## α-gallium nitride, Li(Ga)–Mn(Ga) pair, charge +1, spin 1/2, about Cs symmetry, nucleus: Ga with 4 N at 1.92 to 1.96 Å, 6.12 Å from the atom with the most spin, mean of 2 alike
PBEsol on HSE06 geometries results
remark: the ground state is unsure; may not be the lowest state of this charge; may be spin-contaminated
⁶⁹Ga quadrupole coupling constant: 13.3 MHz
site spin magnetisation (Voronoi-cell integration): 0.002 electrons

## β-gallium oxide, Mo(Ga), charge 0, spin 3/2, on the Ga site with 6 O at a mean 2.00 Å, about Cs symmetry, nucleus: Ga with 4 O at 1.83 to 1.87 Å, 3.43 Å from the atom with the most spin, mean of 2 alike
PBEsol on HSE06 geometries results
⁶⁹Ga quadrupole coupling constant: 14.9 MHz
site spin magnetisation (Voronoi-cell integration): 0.004 electrons